crystal  system  theory  remark  result
the gas-phase reaction ZnH(OtBu) → ZnH(OH) + Me2C=CH2  -  ωB97M-V//PBE0-D3(BJ)  not checked against measurements  reaction enthalpy at 298 K 55.9 kJ mol⁻¹; ΔrG (298 K, 1 bar) 6 kJ mol⁻¹; ΔrG (500 K, 1 bar) -29 kJ mol⁻¹; ΔrG (700 K, 1 bar) -64 kJ mol⁻¹
the gas-phase reaction Ni(CH2CHCH2)Cp → NiCp + CH2CHCH2  -  ωB97M(2)//PBE0-D3(BJ)  not checked against measurements; far from the other functionals  reaction enthalpy at 298 K 412.5 kJ mol⁻¹
gas-phase reaction AlH2(EtCp) → AlH(EtCp) + H  -  r2SCAN+rVV10//PBE0-D3(BJ)  not checked against measurements  reaction enthalpy at 298 K 318.4 kJ mol⁻¹
the gas-phase ligand exchange ReF6 + Si2H6 → ReHF5 + SiH3SiH2F  -  ωB97M-V//ωB97X-D3(BJ)  not checked against measurements; strong spin-orbit coupling is left out  enthalpy of reaction at 298 K -34.3 kJ mol⁻¹; reaction Gibbs energy ΔrG at 100 °C and 1 bar -48.8 kJ mol⁻¹; reaction Gibbs energy ΔrG at 200 °C and 1 bar -52.4 kJ mol⁻¹; reaction Gibbs energy ΔrG at 300 °C and 1 bar -56.0 kJ mol⁻¹; reaction Gibbs energy ΔrG at 400 °C and 1 bar -59.5 kJ mol⁻¹
gas-phase reaction SiI3N(C(CH3)(NCH(CH3)2))(CH(CH3)2) → CH3CH(CH3)NC(CH3)NC(CH3)CH3 + SiHI3  -  CCSD(T)//PBE0-D3(BJ)  not checked against measurements  reaction enthalpy at 298 K 171.7 kJ mol⁻¹
gas-phase reaction Si(CH3)3(OC(CH3)(CHC(CH3)(O))) → Hacac + Si(CH2)(CH3)2  Hacac: acetylacetone (enol)  CCSD(T)//PBE0-D3(BJ)  not checked against measurements  reaction enthalpy at 298 K 270.2 kJ mol⁻¹
gas-phase reaction Ru(dmbd)(CO)2 + Si(OH)(NH2)3 → RuH(OSi(NH2)3)(dmbd)(CO)2  second reactant: a molecular model of a silanol on nitride; surface modeled: silicon nitride; dmbd: 2,3-dimethylbutadiene  PBE0-D3(BJ)//ωB97X-D3(BJ)  not checked against measurements; the new group bends back onto the metal, which a surface may not allow; the path may end in a higher isomer of the product  enthalpy of reaction at 298 K -16.9 kJ mol⁻¹
gas-phase reaction Al(N(CH3)2)2(iPr-amd) → Al(N(CH3)2)2 + iPr-amd  iPr-amd: N,N'-diisopropylacetamidinate  PBE0-D3(BJ)  not checked against measurements  reaction enthalpy at 298 K 483.7 kJ mol⁻¹; entropy change on reaction at a temperature of 298 K and a pressure of 1 bar 211 J/(mol K)